Simulation summary

The H<sub>i</sub>-V<sub>N</sub> associate in beta-Si<sub>3</sub>N<sub>4</sub> (+1 charge state, spin-1/2, at the N site with 3 Si neighbors at an average distance of 1.73 Å, near-Cs symmetry) was studied in PBEsol on HSE06 geometries (remark: this charge is never the stable one), where its integrated spin density summed over all H sites equals 0.20 electrons, its integrated spin density summed over all N sites equals 0.31 electrons and its integrated spin density summed over all Si sites equals 0.48 electrons.